Within r2SCAN meta-GGA, a substitutional mercury impurity at the aluminum site (Hg$_{\mathrm{Al}}$) (site 2 of 5) in Al$_{10}$NbW (P312) (on 1 of 40 sublattice sites) is found to have a N(E) within ~0.4 eV of E$_F$ of 0.370 states/eV per atom.

Within RS-DDH, MgCdZnSe3 (Imm2) is found to have a theoretical largest eigenvalue gap in the neighborhood of the Fermi level of 2.670 eV and a theoretical occupied-unoccupied gap of 2.670 eV.

Within GGA-PBEsol, a substitutional phosphorus impurity at the arsenic site (P$_{\mathrm{As}}$) (site 1 of 2) in AsCo$_2$ (P-62m) (on 1 of 9 sublattice sites) is found to have a N(E) within ~0.4 eV of E$_F$ of 1.062 states/eV per atom, a degree of spin polarisation around E$_F$ of -56.30 %, a net magnetic moment of the simulation cell (spin only) of 9.779 μB and a largest atomic spin magnetic moment of 0.845 μB.

A substitutional cobalt impurity at the iridium site (Co$_{\mathrm{Ir}}$) (site 2 of 2) in CrIr$_6$V (P-6m2) (on 1 of 18 sublattice sites) was studied in GGA-PBEsol, where its N(E) within ~0.4 eV of E$_F$ equals 0.667 states/eV per atom.